DFT results

## low-k organosilicate glass (SiCOH) with a 1:1 CH3:Si ratio (Si<sub>22</sub>C<sub>22</sub>O<sub>33</sub>H<sub>66</sub> supercell), reaction Si-CH3 + H2 → Si-H + CH4 of one molecule with one Si-CH3 bond, representative scissile bond of 1.84 Å, attacked Si center bearing 3 O and 1 C, departing C bearing 3 H and 1 Si, angled 110°, 111° and 113° from that bond
rev-vdW-DF2 on r2SCAN+rVV10 geometries results
remark: barely checked against measurements; the glass is a bond-switching model; other bonds change too; probably about 0.2 eV too low, to judge by coupled cluster on molecules
transition state energy E<sub>TS</sub> (referenced to the free gas and pristine glass): 3.10 eV
transition-state energy above the molecule's lowest state beside the bond: 3.09 eV

## clean Co(0001), reaction MoOCl4 → MoCl4* + O*, supercell area of 0.84 nm²
r2SCAN+rVV10 results
remark: this method missed its lab check on barriers; other bonds change too; the path was followed in a higher electronic state
transition-state energy relative to the separated reactants: -3.49 eV

## hydroxylated monoclinic ZrO2(-111), with 4.5 bridging OH per nm², carrying the product of O-H* + Ru(tmm)(CO)3 → O-Ru(CO)3(tmm·H)*, reaction Ru(CO)3(tmm·H)* + H2 → RuH(CO)3(tmm·H)* + H* (with that H on an atom that held the fragment), supercell area of 1.33 nm²
HSE06-D3(BJ)//r2SCAN+rVV10 results
remark: not checked against measurements; the reference surface relaxed to a lower form; the surface rearranged as it relaxed
transition-state energy relative to the separated reactants: 1.06 eV
ΔE<sub>r</sub> for forming the adsorbed products from the non-interacting reactants: -0.62 eV

## amorphous SiO2 with 4.1 OH per nm², reaction [C11H19O2]* + Mo(CO)6 → [C11H19O2]Mo(CO)5* + CO at a full inhibitor layer of 2,2,6,6-tetramethyl-3,5-heptanedione (enol) (bound by Hthd + OH* → C11H19O2* + H2O; 1.4 per nm²), 1.45 nm² cell
rev-vdW-DF2//r2SCAN+rVV10 results
remark: not checked against measurements; an unconfirmed saddle; one patch of a glass that a learned potential made; the reference layer relaxed to a lower form; the slab has a lower form
transition-state energy relative to the separated reactants: 1.59 eV
transition-state energy relative to the adsorbed state: 2.03 eV

## amorphous HfO<sub>2</sub> with 6.7 OH/nm², reaction O-H* + Hf(MeCp)2Me(OMe) → O-Hf(MeCp)2Me* + MeOH (Hf(MeCp)2Me(OMe) = methoxo(methyl)bis(methylcyclopentadienyl)hafnium) at a full inhibitor layer of trimethoxy(propyl)silane (bound by Si(nPr)(OMe)3 + H* → SiC5H13O2* + CH4O; 2.5 per nm²), less one molecule per cell,, supercell area of 1.19 nm²
r2SCAN+rVV10 results
remark: not checked against measurements; from a constrained structure, not a true saddle; one patch of a glass that a learned potential made; the products lie above the transition state
transition-state energy relative to the separated reactants: 0.51 eV
shift of the transition-state energy by the inhibitor, inhibited less uninhibited surface, each at its best site: 1.22 eV

## amorphous-phase TiO<sub>2</sub>, reaction Ti-O + NH3 → Ti-NH2 + H-O of one molecule with one Ti-O bond, attack on Ti bonded to 5 O, cleaving one typical 1.82 Å bond to O that bridges 2 Ti at 146°
rev-vdW-DF2 on r2SCAN+rVV10 geometries results
remark: barely checked against measurements; a learned potential made the glass; other bonds change too; probably about 0.2 eV too low, to judge by coupled cluster on molecules; the search is unsure in glasses with a metal; the attacked bond doesn't fully break
transition state energy E<sub>TS</sub> (referenced to the free gas and pristine glass): 2.23 eV
transition-state energy above the molecule's lowest state beside the bond: 1.10 eV

## amorphous Ta<sub>2</sub>O<sub>5</sub> with 4.7 OH/nm², reaction [C4H9O3P]H* + MoCl5 → [C4H9O3P]MoCl4* + HCl at a full inhibitor layer of butylphosphonic acid (bound by BuPO3H2 + OH* → PC4H10O3* + H2O; 4.7 per nm²), supercell area of 1.27 nm²
optB88-vdW//r2SCAN+rVV10 results
remark: not checked against measurements; an unconfirmed saddle; one patch of a glass that a learned potential made; the slab has a lower form
transition-state energy relative to the separated reactants: 1.54 eV
transition-state energy relative to the adsorbed state: 2.35 eV

## β-Si<sub>3</sub>N<sub>4</sub>(0001) with 6.0 OH/nm² and 6.0 NH/nm², reaction O-H* + HfCl4 → O-HfCl3* + HCl, supercell area of 1.50 nm²
HSE06-D3(BJ)//r2SCAN+rVV10 results
remark: r2SCAN+rVV10 missed its lab check on barriers; a lower path may exist; the slab has a lower form
transition-state energy relative to the separated reactants: 0.02 eV

## clean Ru(0001), reaction RuCpEt(CO)2 → Ru(C5H5)Et(CO)* + CO* (RuCpEt(CO)2 = dicarbonyl(cyclopentadienyl)(ethyl)ruthenium) at a full inhibitor layer of butanethiol (bound by BuSH → C4H9S* + ½ H2; 5.7 per nm²), less one molecule per cell,, supercell area of 1.57 nm²
r2SCAN+rVV10 results
remark: not checked against measurements; the inhibitors move aside, over an unknown barrier; the top may be a constrained point on the way into the layer
transition-state energy relative to the separated reactants: 0.79 eV
shift of the transition-state energy by the inhibitor, inhibited less uninhibited surface, each at its best site: 3.96 eV

## bare Mo(110), reaction MoCp2H2 → C10H11Mo* + H* (by C-H scission; MoCp2H2 = bis(cyclopentadienyl)dihydridomolybdenum) at a full inhibitor layer of butanethiol (bound by BuSH → C4H9S* + ½ H2; 5.9 per nm²), less one molecule per cell,, 1.54 nm² cell
r2SCAN+rVV10 results
remark: not checked against measurements; the inhibitors move aside, over an unknown barrier; the top may be a constrained point on the way into the layer
transition-state energy relative to the separated reactants: 0.61 eV
shift of the transition-state energy by the inhibitor, inhibited less uninhibited surface, each at its best site: 3.70 eV

## bare Cu(111), reaction [C6H13S]* + HfCp(NMe2)3 → NMe2* + [C6H13S]Hf(C5H5)(NMe2)2 (HfCp(NMe2)3 = (cyclopentadienyl)tris(dimethylamido)hafnium) at a full inhibitor layer of hexanethiol (bound by HexSH → C6H13S* + ½ H2; 6.1 per nm²), 1.48 nm² cell
r2SCAN+rVV10 results
remark: not checked against measurements; a structure isn't fully relaxed; a surface atom is drawn up, over an unknown barrier; from a constrained structure, not a true saddle
transition-state energy relative to the separated reactants: 3.47 eV
transition-state energy relative to the adsorbed state: 3.97 eV

## silicon-rich a-SiN:H ([H] = 13 at.%, cell composition Si<sub>52</sub>N<sub>56</sub>H<sub>16</sub>), reaction Si-N + NH3 → Si-NH2 + H-N of one molecule with one Si-N bond, minimum encountered when sampling such bonds
rev-vdW-DF2 on r2SCAN+rVV10 geometries results
remark: barely checked against measurements; the glass is a bond-switching model; probably about 0.2 eV too low, to judge by coupled cluster on molecules
transition state energy E<sub>TS</sub> (referenced to the free gas and pristine glass): 0.14 eV

## bare C54-TiSi<sub>2</sub>(001) slab, reaction Ru(chd)(CO)3 → Ru(CO)3* + chd* (with further changes of bonds; Ru(chd)(CO)3 = tricarbonyl(1,3-cyclohexadiene)ruthenium), supercell area of 1.57 nm²
optB88-vdW//r2SCAN+rVV10 results
remark: r2SCAN+rVV10 missed its lab check on barriers; a lower path may exist; other bonds change too; the slab has a lower form
transition-state energy relative to the separated reactants: -2.30 eV

## clean TiN (100) facet, reaction [C2H5S]* + Ru(tmm)(CO)3 → [C2H5S]Ru(tmm)(CO)2* + CO (Ru(tmm)(CO)3 = tricarbonyl(trimethylenemethane)ruthenium) at a full inhibitor layer of ethanethiol (bound by EtSH → C2H5S* + ½ H2; 5.0 per nm²), less one molecule per cell,, supercell area of 1.78 nm²
optB88-vdW//r2SCAN+rVV10 results
remark: not checked against measurements; an unconfirmed saddle
transition-state energy relative to the separated reactants: 0.50 eV
transition-state energy relative to the adsorbed state: 1.66 eV

## wurtzite CoO(0001) with 5.7 bridging OH per nm² (a model of cobalt's native oxide), reaction HfCl4 → HfCl3* + Cl* at a full inhibitor layer of acetic acid (bound by AcOH + OH* → C2H3O2* + H2O; 5.7 per nm²), 1.40 nm² cell
r2SCAN+rVV10 results
remark: not checked against measurements; an unconfirmed saddle
transition-state energy relative to the separated reactants: 0.34 eV
transition-state energy relative to the adsorbed state: 0.87 eV
shift of the transition-state energy by the inhibitor, inhibited less uninhibited surface, each at its best site: 3.10 eV

## amorphous SiOₓ with x = 1.75 (modelled as Si40O70), reaction Si-Si + HF → Si-F + H-Si of one molecule with one Si-Si bond, at one 2.37 Å bond picked for a low transition state, with the attacked Si bonded to 3 O and 1 Si, and the leaving Si to 3 O and 1 Si at angles of 107°, 110° and 112° to the bond
r2SCAN+rVV10 results
remark: barely checked against measurements; the glass is a bond-switching model; other bonds change too; probably about 0.2 eV too low, to judge by coupled cluster on molecules; the highest of 2 saddles; a higher saddle may lie on the way
transition state energy E<sub>TS</sub> (referenced to the free gas and pristine glass): 0.98 eV
transition-state energy above the molecule's lowest state beside the bond: 1.51 eV